- CH2N(ads) on RuAl(100) with Al termination: optB88-vdW//rev-vdW-DF2 (remark: the same calculation in rev-vdW-DF2 missed its lab check) E_f [CH4(g)/NH3(g)/H2(g) reference] 0.99 eV
- hydroxylated α-cristobalite SiO2(101) with 4.9 single silanols per nm², reaction O-Mo(NMe2)3* + H2O → O-Mo(NMe2)2(OH)* + HNMe2 (co-reactant's ligand exchange; following O-H* + Mo(NMe2)4 → O-Mo(NMe2)3* + HNMe2; the grafted Mo is bonded to one O of the surface), in-plane supercell area 1.63 nm²: transition-state theory on ωB97M-V//r2SCAN+rVV10 with a CCSD(T) cluster correction (remark: r2SCAN+rVV10 missed its lab check on barriers; a lower path may exist; the products lie above the transition state) log10 of the rate in s⁻¹ per unoccupied site for gas-phase reactant at 1 Torr crossing the barrier at 100 °C 4.8, log10 of the rate in s⁻¹ per unoccupied site for gas-phase reactant at 1 Torr crossing the barrier at 200 °C 4.0, log10 of the rate in s⁻¹ per unoccupied site for gas-phase reactant at 1 Torr crossing the barrier at 300 °C 3.5, log10 of the rate in s⁻¹ per unoccupied site for gas-phase reactant at 1 Torr crossing the barrier at 400 °C 3.1, log10 k (s⁻¹) for barrier crossing from the adsorbed state, 100 °C 8.9, log10 k (s⁻¹) for barrier crossing from the adsorbed state, 200 °C 9.5
- N(CH3)3* + O* → CH3N(CH2)CH3* + OH* on W(110): rev-vdW-DF2 breaking C-H bond distance at the TS 1.50 Å, length of the forming H-O bond in the transition state 1.17 Å, ν‡ (magnitude of the imaginary frequency, fixed slab) 1087 cm-1, net Bader charge on the adsorbate in the activated complex -1.09 e, ZPE difference between transition state and initial state -0.15 eV
- SiHCl_ads → SiCl_ads + H_ads on silicon-terminated Mo5Si3(110): optB88-vdW//rev-vdW-DF2 (remark: not checked against measurements) reaction energy E_rxn, non-interacting separate adsorbates -0.17 eV
- isolated I⁰–Ba⁰ atom pair, collision: head-on, energy: CM frame, electronic state: lowest found: scalar-relativistic Hartree-Fock (remark: not checked against measurements) turning-point distance for a collision energy of 1000 eV 0.757 Å, turning-point distance for a collision energy of 3000 eV 0.540 Å
- Ir (Fm-3m), Ta on Ir's site at the 1/2⟨110⟩ 60° dislocation, Burgers vector 1/2⟨110⟩, line along ⟨110⟩, glide plane (111), one defect per 8.1 Å of line: r2SCAN on PBEsol geometries (remark: this method missed its lab check in other metals) defect–dislocation interaction energy, with attraction counted as positive 0.56 eV
- c-elemental silicon, defect pair of the Li interstitial and a substitutional Zn dopant, lowest-energy configuration for each charge state: r2SCAN P_min (q = -1, E_F at VBM), lowest principal value of the elastic dipole tensor P_ij (P > 0 for expansion) 3.6 eV, intermediate principal component of the defect elastic dipole in charge state -1, Fermi energy at the valence-band maximum, positive for a defect that expands the host 3.6 eV, maximum principal elastic dipole, charge -1, E_F − E_VBM = 0 (positive for expansion) 4.8 eV
- surface decomposition of CH2NH* to CHNH* + H* on the Si termination of TiSi2(111) in the C54 phase: RPBE//rev-vdW-DF2 activation energy (E_a) relative to the adsorbed reactant state 0.89 eV, apparent activation energy relative to the gas-phase reactant -0.09 eV